* the reaction SiH3Cl* → SiH3* + Cl* on Si-terminated PtSi(011) (axes b < a < c) precovered with 15.8 Si per nm², 1.58 nm² cell: harmonic transition-state theory on r2SCAN+rVV10//rev-vdW-DF2 (remark: the same calculation in rev-vdW-DF2 missed its lab check on clean surfaces' barriers; the surface itself rearranges; the layer rearranges into a lower form than its reference; the search may have missed a lower arrangement of the layer) log10 of the backward rate constant in s⁻¹ (300 °C, per site at unit coverages) -2.5
* HfZrO4 (Pc), Sc on Hf's site next to W on Hf's site, polar orthorhombic phase, Hf and Zr in alternate (001) planes, charge 0, spin 1/2, about C1 symmetry, nucleus: Sc with 7 O at 2.06 to 2.49 Å, part of the defect, 3.57 Å from the atom with the most spin: DD-PBE0 on HSE06 geometries (remark: not checked against measurements) quadrupole coupling eQVzz/h of ⁴⁵Sc -15.5 MHz
* OH/H2O-terminated AlN(0001) (3:1, one ligand on every top Al) after HCl adsorption at 4.0 nm⁻², removal of one surface atom as AlCl3(g), lateral cell area of 1.00 nm²: r2SCAN+rVV10 (remark: not checked against measurements; a rebuilt layer, which a real surface needn't reach; an upper bound; the polar slab has an unscreened field; the starting surface has a lower form) removal energy (at the easiest site found, with any ligands taken from the surface) 3.96 eV
* Mo(CO)6 adsorbed on fluorinated rutile SnO2(110), with 4.7 terminal F and 4.7 bridging F per nm², coverage 0.78 per nm², intact: RPBE-D3//r2SCAN+rVV10 (remark: not checked against measurements; the gap nearly closes, so it's sensitive to the cell and method; depends on the slab's thickness) adsorption energy (negative if bound) -0.70 eV